Computed values

We ran rev-vdW-DF2 on CH3CH2CHCH2 on the Si-terminated PtSi(011) surface (axes b < a < c) and found that its ΔZPVE on adsorption is 0.04 eV, its sum of net atomic Bader charges over the adsorbate is -1.11 e, its work function change upon adsorption at one adsorbate per 1.58 nm² is -0.39 eV and its highest adsorbate normal-mode frequency (harmonic approximation) is 3004 cm^-1.

We ran rev-vdW-DF2 on r2SCAN+rVV10 geometries on a lone Zr atom on free-standing graphene with a six-atom hole made by deleting a single ring (remark: the same calculation in r2SCAN+rVV10 missed its lab check) and found that its −ΔE_ads at the most stable site, relative to the free atom is 11.14 eV and its ΔE_min (ref. adatom on pristine sheet) is -8.99 eV.

When Cl substituting for Se in free-standing monolayer 1T-HfSe2 is calculated with r2SCAN+rVV10+SOC (remark: a shallow level, mostly set by the cell's size; depends on the cell's size; such values missed their lab check), the ε(+/0) − E_v is 0.59 eV, the donor ionization energy (+/0) is 0.19 eV and the defect level ε(+1/0) with respect to the vacuum level is -5.12 eV.

When a single Cu adatom on bare GaAs(110) is calculated with transition-state theory on rev-vdW-DF2 with r2SCAN+rVV10's prefactor (remark: the same calculation in r2SCAN+rVV10 missed its lab check on barriers; the adatom is metastable, as it's lower once it enters or rearranges the surface; only a scale, as the barrier is under 3 kT), the Γ_hop per path in the easiest direction at 100 °C is 1.8e+11 s⁻¹, the Γ_hop per path in the easiest direction at 250 °C is 3.7e+11 s⁻¹ and the Γ_hop per path in the easiest direction at 400 °C is 5.6e+11 s⁻¹.